Relaxed structures from a DFT study of an ordered monolayer of the alcohol C18H38O (R-OH → RO* + H*, R = octadecyl, H* on a surface anion) on bare monoclinic ZrO2(-111)

They can include metastable forms, forms that only their symmetry keeps from distorting, and reference structures, such as a clean host or a free molecule. Many lattices were held, and may come from another functional. Learned potentials proposed many of the starting structures, and made any amorphous part.

A slab (18 C, 38 H, 25 O and 12 Zr atoms), relaxed in rev-vdW-DF2 with the first 12 atoms held:
93
Lattice="6.3199 3.705 0 -5.6504 3.705 0 0 0 54" pbc="T T F"
O -3.968 3.232 1
O 5.032 4.147 1.446
O -1.214 4.237 1.537
Zr -2.443 2.347 1.899
O 2.582 4.364 1.927
O 1.8 2.027 2.142
Zr 3.832 2.599 2.155
Zr 0.589 0.353 2.428
Zr 0.657 3.833 2.431
O 0.226 5.848 2.948
O -0.562 2.257 3.149
O -3.377 3.098 3.498
O 3.776 3.006 4.14
O 1.053 3.924 4.519
O 0.246 0.325 4.741
O -1.404 4.168 5.146
Zr -0.106 5.781 5.059
Zr -0.271 2.313 5.326
Zr -3.366 3.61 5.505
O -2.195 1.732 5.692
Zr 2.781 3.865 5.786
O 1.791 1.912 6.111
O 1.664 5.711 6.307
O 4.463 2.836 6.651
O -0.132 3.022 7.354
O -2.927 3.709 7.619
O 2.492 3.835 7.945
O 0.162 0.304 8.051
Zr 1.563 1.784 8.329
Zr 2.088 5.891 8.504
Zr 4.578 3.41 8.578
Zr -1.208 3.671 8.87
O 0.195 5.344 9.031
O -2.204 1.708 9.239
O -2.247 5.529 9.331
O 0.391 2.649 9.962
O -4.079 3.653 10.076
H 0.198 1.924 10.588
H 1.078 5.204 11.35
H -2.636 3.001 11.446
C -3.519 3.682 11.383
H -3.163 4.71 11.597
H 0.191 0.157 12.29
H -0.354 3.31 12.345
C -4.546 3.249 12.428
C 1.412 5.47 12.369
H 2.319 4.866 12.571
H -0.603 5.673 13.129
H -1.774 1.44 13.338
H -4.158 3.499 13.434
C -0.028 3.601 13.361
C 0.312 5.092 13.361
H 0.888 3.012 13.564
H -2.024 3.821 14.159
H 3.132 3.257 14.338
C -1.462 1.737 14.36
C -1.114 3.226 14.367
H 0.611 5.398 14.384
H -0.552 1.147 14.58
H 2.842 5.643 15.124
H 1.691 1.394 15.339
H -0.791 3.52 15.385
C 3.429 3.573 15.359
C 3.758 5.065 15.351
H 4.342 2.995 15.598
H 1.408 3.781 16.103
C 2.321 3.203 16.344
H -2.257 1.671 16.37
C 1.988 1.712 16.358
H 0.914 6.944 16.352
H -2.75 4.838 16.599
H -0.032 1.926 17.099
C 0.879 1.348 17.344
H 2.616 3.522 17.363
C -5.105 3.563 17.369
H -0.479 5.076 17.363
H -4.193 2.984 17.61
H 4.839 3.757 18.111
H -1.898 3.225 18.296
H 1.175 1.674 18.361
C -0.193 5.402 18.383
C 0.11 6.9 18.36
H 0.735 4.848 18.626
H -2.214 5.574 19.142
C -1.607 3.503 19.327
C -1.293 5 19.365
H 0.401 7.232 19.376
H -0.684 2.934 19.542
H -3.64 3.639 20.109
H -2.933 2.009 20.218
C -2.707 3.084 20.301
H -0.994 5.288 20.391
H -2.411 3.285 21.343
